Calculated properties

| compound | symmetry | functional | V/N [Å³ per atom] |
|---|---|---|---|
| Ag2Al | C2/m | PBEsol | 16 |